First-principles data

amorphous SiO2 with 4.1 OH per nm², reaction O-H* + Ru(EtCp)2 → O-Ru(EtCp)* + EtCpH (Ru(EtCp)2 = bis(ethylcyclopentadienyl)ruthenium) at a full inhibitor layer of butyltrihydroxysilane (bound by Si(nBu)(OH)3 + H* → SiC4H11O2* + H2O; 2.8 per nm²), less one molecule per cell,, 1.45 nm² cell, gas at 10 Pa by transition-state theory on ωB97M-V//r²SCAN+rVV10 (remark: not checked against measurements; an unconfirmed saddle; one patch of a glass that a learned potential made; the slab has a lower form; with estimated vibrations) => Arrhenius activation energy for reaction from the adsorbed state (250 °C) 2.38 eV, log10 of the rate constant from the adsorbed state in s⁻¹ at 250 °C -11.8, log10 of the rate constant of the reverse reaction in s⁻¹ at 250 °C 4.9, log10 of the reaction probability per impingement at T = 250 °C -20.3